## F-treated OSi2≡Si dangling bond near the interface of the Hf0.5Zr0.5O2/SiO2 bilayer on Si(001), interface 4 (lower Si(001) face in contact with SiO2), 0.5 Å into the Si
HSE06 results
remark: one site in one model; the site was built around H, so may be tight; a lower structure may be missing; not checked against measurements
E_bind (E_F at Si VBM, relative to interstitial F at 6.6 Å depth in Si, positive = bound): 2.78 eV
binding energy with respect to the fluorine interstitial 6.6 Å deep in the silicon (positive when bound) for a Fermi level in the middle of the silicon band gap: 3.59 eV
F binding energy referenced to an interstitial site 6.6 Å inside the Si (Fermi energy at the CBM of Si, positive if favorable): 3.53 eV